Simulation summary

| Crystal | Space group | Theory | Remark | Energy of mixing from PbClI and SnClI in the C2/m structure [meV/atom] |
|---|---|---|---|---|
| triclinic SnPbCl$_2$I$_2$ | P$\bar{1}$, triclinic | HSE06 | doubtful: it includes the strain energy of another functional's geometry | 0.713 |